## ordered Mg0.5Zn0.5SnAs2 in I-4, (100) plane strained biaxially by +2%
PET-OMat-S (machine-learned potential) results
energy relative to the unstrained cell: 4.352 meV/atom
mean in-plane stress, positive in tension: 1.232 GPa

## wurtzite CdSe, -1.5% uniaxial strain parallel to [11-20]
SOGGA results
energy relative to the unstrained cell: 0.913 meV/atom
uniaxial stress, positive in tension: -0.623 GPa

## ordered Sn0.25Ge0.125Si0.625 in P-42m, +1.5% uniaxial strain parallel to [110]
PET-MAD-S 1.6 (machine-learned potential) results
energy relative to the unstrained cell: 1.606 meV/atom
uniaxial stress, positive in tension: 1.478 GPa

## Cs2MoF5 in P4/mmm, -0.75% biaxial strain in the (001) plane
PET-OMat-S (machine-learned potential) results
remark: not the ground state
energy relative to the unstrained cell: 0.291 meV/atom
mean in-plane stress, positive in tension: -0.256 GPa

## Ga5N3As2 in R3m, biaxially strained by +2% in the (10-10) plane, cell otherwise fixed
DFT-HSE06 results
energy relative to the unstrained cell: 10.69 meV/atom
mean in-plane stress, positive in tension: 5.445 GPa

## Ba6Se3TeS2 in C2/m, biaxially strained by -3% in the (001) plane, cell otherwise fixed
DFT-r2SCAN results
energy relative to the unstrained cell: 21.41 meV/atom
mean in-plane stress, positive in tension: -3.364 GPa

## Si in Ia-3, (001) plane strained biaxially by -3%
DFT-r2SCAN results
energy relative to the unstrained cell: 23.59 meV/atom
mean in-plane stress, positive in tension: -6.974 GPa

## SrAg6F8 in R-3, -1.5% uniaxial strain along [1-100]
PET-MAD-S 1.6 (machine-learned potential) results
energy relative to the unstrained cell: 0.247 meV/atom
uniaxial stress, positive in tension: -0.224 GPa

## ordered Zn0.2Cd0.8S0.2Se0.8 in Imm2, +4.5% shear deformation between [100] and [010]
DFT-r2SCAN results
energy relative to the unstrained cell: 1.765 meV/atom
shear stress: 0.470 GPa

## NaLi2AgI4 in I-42m, -4.5% strain along [110], no Poisson relaxation
DFT-r2SCAN results
energy relative to the unstrained cell: 5.330 meV/atom
uniaxial stress, positive in tension: -1.076 GPa

## ordered In0.6Ga0.4P0.8Sb0.2 in R3m, (0001) plane strained biaxially by +0.8%
r²SCAN+D4 results
energy relative to the unstrained cell: 1.372 meV/atom
mean in-plane stress, positive in tension: 1.088 GPa

## cubic antiperovskite Sr3NSb, (001) plane strained biaxially by -3%
AM05 results
energy relative to the unstrained cell: 20.07 meV/atom
mean in-plane stress, positive in tension: -4.100 GPa